| Formula | Case | Functional | Remark | d(Rh–Cl) at the transition state for the bond being cleaved [angstrom] | ν_imag of the transition state (magnitude, slab frozen) [cm-1] | net Bader charge of the adsorbate at the transition state [e] | E_ZPE(TS) − E_ZPE(IS) [eV] |
|---|---|---|---|---|---|---|---|
| bond-breaking step RhCl(CO)₂* → Rh(CO)₂* + Cl* on oxygen-precovered rhodium (211), 7.5 O nm⁻² | 1.07 nm² surface supercell | rev-vdW-DF2 | the barrier may be too high, as the path starts above the reactants' lowest state; the layer rearranges into a higher form than its reference, and a lower one may exist | 3.06 | 19 | -0.32 | -0.02 |